DFT results

formula  space group  expt.  theory  result
BP  P-6m2  BP (zincblende, F-43m): electron mass = 0.67 m_e (300 K)  LDA (VWN)  CBM effective mass 0.33 m0
cubic Laves phase Al2Y  -  -  PBE+SOC  D(E) averaged from about 0.2 eV below to about 0.2 eV above E_F 0.588 states/eV per atom